DFT results

Crystal & Case & Method & Remark & Result \\
\hline
TiN(001)/a-ZrO$_{2}$/TiN(001) MIM structure with 5.2 added oxygen atoms per nm² & F on O's site (1.9 Å into the amorphous ZrO2 from the electrode's outer plane; nearest its centre are F at 0.0 Å, Ti at 2.1 Å and Zr at 2.2 Å) in a stack & PBEsol on r2SCAN geometries & atoms' shifts narrowly missed their lab check; one small model of the interface & defect-induced Ti 2p core-level binding-energy shift without final-state effects, for an individual atom 2.1 Å from the defect centre -0.19 eV; defect-induced Zr 3d core-level binding-energy shift without final-state effects, for an individual atom 2.2 Å from the defect centre 0.26 eV; defect-induced Zr 3d core-level binding-energy shift without final-state effects, for an individual atom 2.3 Å from the defect centre 0.14 eV; defect-induced O 1s core-level binding-energy shift without final-state effects, for an individual atom 2.6 Å from the defect centre 0.05 eV; defect-induced O 1s core-level binding-energy shift without final-state effects, for an individual atom 2.7 Å from the defect centre 0.04 eV; defect-induced O 1s core-level binding-energy shift without final-state effects, for an individual atom 2.8 Å from the defect centre 0.09 eV \\
amorphous oxide with a metal composition of In:Ga:Zn = 2:3:1 & In atom (bonded to 4 O; to 5 O without the defect; 2.37 Å from the defect) at an O vacancy holding one H (charge +1; as H on metal; the missing O was bonded to 2 In and 2 Ga; nearest metals Ga at 1.9 Å, Ga at 2.2 Å, In at 2.4 Å, In at 2.4 Å and Zn at 3.5 Å) & LAK on r2SCAN geometries & such values missed their lab check, which had only other elements; a learned potential made the glass & C_Q(¹¹⁵In) 412 MHz \\
substitutional chlorine impurity (Cl_O) in an amorphous oxide of In and Ga in the atomic ratio 1:2 & site average & HISS & a learned potential made the glass; not checked against measurements & Fermi level, counted upwards from the conduction band minimum, at which the ion takes two electrons and parts into a neutral O vacancy and a distant ion (charge +1) 0.19 eV \\
amorphous oxide with a metal composition of In:Ga:Zn = 1:3:2 & O atom (bonded to 1 Ga and 3 Zn; to 1 Ga and 2 Zn without the defect; 3.37 Å from the defect) at an O vacancy with one H 3.9 Å away (charge -1; as H on metal; the missing O was bonded to 1 Ga and 3 Zn; the metals nearest to the vacant site are Ga at 1.6 Å, Zn at 1.6 Å, Ga at 2.0 Å, Ga at 3.2 Å and Ga at 3.3 Å) & HSE06 on r2SCAN geometries & such values missed their lab check; a learned potential made the glass; it may ionize in a larger cell; metals trap two of the electrons, and in HSE06 such forms are almost never as stable as charge +1 & ¹⁷O quadrupole coupling constant (C_Q) -4.19 MHz \\